Calculated properties

1. Mo substituting for Ni at the Σ3 (111)[1-10] symmetric tilt grain boundary in CsCl-type NiAl, substituting for Ni 1.2 Å from the boundary plane, one solute atom per 0.57 nm²: DFT (r2SCAN) (remark: not checked against measurements) energy change on moving the solute from a substitutional site in bulk NiAl to the segregation site 0.43 eV